1. electron-impact cracking of MoF2Cl2 gas to MoF2Cl⁺ + Cl + 2e⁻: CCSD(T)//ωB97X-D3(BJ) (remark: not checked against measurements) thermochemical threshold energy at 0 K 12.51 eV
2. gas-phase dissociative ionization e⁻ + GeH2(NMe2)2 → GeH(NMe2)2 + H⁺ + 2 e⁻: PBE0-D3(BJ)//ωB97X-D3(BJ) (remark: not checked against measurements) thermochemical threshold energy at 0 K 16.89 eV
3. the gas-phase dissociative ionization e⁻ + InMe(SiH3) → In(SiH3) + CH3⁺ + 2 e⁻: PBE0-D3(BJ)//ωB97X-D3(BJ) (remark: not checked against measurements) thermochemical threshold energy at 0 K 11.26 eV
4. gas-phase reaction e + CF2I2 → CFI2 + F⁺ + 2e: PBE0-D3(BJ)//ωB97X-D3(BJ) thermochemical threshold energy at 0 K 22.01 eV
5. gas-phase dissociative ionization e⁻ + MnCp(NH2) → Mn(NH2)⁺ + Cp + 2 e⁻: r2SCAN-D4//ωB97X-D3(BJ) (remark: not checked against measurements) thermochemical threshold energy at 0 K 10.30 eV
6. dissociative electron ionisation of an isolated C2HF5 molecule into CF3⁺, neutral CHF2 and 2 outgoing electrons, parent molecule: pentafluoroethane: B2GP-PLYP-D3(BJ)//ωB97X-D3(BJ) (remark: this method's mean absolute error is over its lab check's limit) thermochemical threshold energy at 0 K 13.01 eV
7. gas-phase dissociative electron attachment e⁻ + AsCl2(OtBu) → AsCl(OtBu) + Cl⁻: ωB97M-V//ωB97X-D3(BJ) (remark: not checked against measurements) thermochemical threshold energy at 0 K -0.27 eV
8. gas-phase dissociative electron attachment e⁻ + Hf(CF3)(OMe)3 → Hf(OMe)3⁻ + CF3: ωB97M-V//ωB97X-D3(BJ) (remark: not checked against measurements) thermochemical threshold energy at 0 K 3.30 eV
9. the gas-phase dissociative electron attachment e⁻ + RhOF → RhO + F⁻: ωB97M-V//ωB97X-D3(BJ) (remark: not checked against measurements) thermochemical threshold energy at 0 K 0.79 eV
10. reaction TaH2Cl3(g) + e⁻ → TaHCl3⁺(g) + H⁻(g) + e⁻: ωB97M-V//ωB97X-D3(BJ) (remark: not checked against measurements) thermochemical threshold energy at 0 K 9.16 eV
11. loss of F⁻ from MoOF on gas-phase electron attachment to leave neutral MoO: B2GP-PLYP-D3(BJ)//ωB97X-D3(BJ) (remark: not checked against measurements) thermochemical threshold energy at 0 K 2.70 eV
12. the gas-phase dissociative ionization e⁻ + RuClBr2 → RuClBr + Br⁺ + 2 e⁻: PBE0-D3(BJ)//ωB97X-D3(BJ) (remark: not checked against measurements) thermochemical threshold energy at 0 K 13.77 eV
13. the gas-phase dissociative electron attachment e⁻ + C2H5Br → CH2Br⁻ + CH3, parent molecule: bromoethane: PBE0-D3(BJ)//ωB97X-D3(BJ) (remark: not checked against measurements) thermochemical threshold energy at 0 K 3.00 eV
14. the gas-phase dissociative electron attachment e⁻ + MoO2I2 → MoO2I⁻ + I: B2GP-PLYP-D3(BJ)//ωB97X-D3(BJ) (remark: not checked against measurements) thermochemical threshold energy at 0 K 0.75 eV
15. gas-phase dissociative ionization e⁻ + SnH2Et2 → SnH2Et⁺ + C2H5 + 2 e⁻: r2SCAN-D4//ωB97X-D3(BJ) (remark: not checked against measurements) thermochemical threshold energy at 0 K 9.54 eV
16. gas-phase dissociative electron attachment e⁻ + AlMe2(CH2tBu) → AlMe2 + CH2tBu⁻: ωB97M-V//ωB97X-D3(BJ) (remark: not checked against measurements) thermochemical threshold energy at 0 K 3.37 eV
17. gas-phase dissociative ionization e⁻ + Sn(acac)2 → Sn(acac) + acac⁺ (rearranged) + 2 e⁻, acac: acetylacetonato: r2SCAN-D4//ωB97X-D3(BJ) (remark: not checked against measurements) thermochemical threshold energy at 0 K 11.97 eV
18. the gas-phase ion-pair formation e⁻ + NHCl → NH⁺ + Cl⁻ + e⁻: PBE0-D3(BJ)//ωB97X-D3(BJ) (remark: not checked against measurements; a ground state's spin is unsure) thermochemical threshold energy at 0 K 12.93 eV
19. gas-phase DI process e⁻ + Sn(O2CH) → Sn + O2CH⁺ + 2e⁻ accompanied by isomerization of the fragment ion: r2SCAN-D4//ωB97X-D3(BJ) (remark: not checked against measurements; an atom's spin-orbit lowering may be too small) thermochemical threshold energy at 0 K 11.75 eV
20. the gas-phase dissociative electron attachment e⁻ + Hf(vinyl)Cl3 → HfCl3⁻ + C2H3: ωB97M-V//ωB97X-D3(BJ) (remark: not checked against measurements) thermochemical threshold energy at 0 K 2.41 eV
21. electron-impact cracking of NH2Cl gas to NHCl⁺ + H + 2e⁻: r2SCAN-D4//ωB97X-D3(BJ) (remark: not checked against measurements; a ground state's spin is unsure) thermochemical threshold energy at 0 K 13.99 eV
22. gas-phase dissociative electron attachment e⁻ + cyclohexene → C6H9⁻ (SMILES [CH]1C=CCCC1) + H: CCSD(T)//ωB97X-D3(BJ) (remark: not checked against measurements) thermochemical threshold energy at 0 K 3.34 eV
23. gas-phase dissociative ionization e⁻ + InH2Me → InHMe⁺ + H + 2 e⁻: B2GP-PLYP-D3(BJ)//ωB97X-D3(BJ) (remark: not checked against measurements) thermochemical threshold energy at 0 K 9.12 eV
24. gas-phase ion-pair production with cation rearrangement (e⁻ + CF3OCH3 → CF3⁻ + OCH3⁺ + e⁻), parent molecule: methyl trifluoromethyl ether: CCSD(T)//ωB97X-D3(BJ) (remark: not checked against measurements) thermochemical threshold energy at 0 K 9.88 eV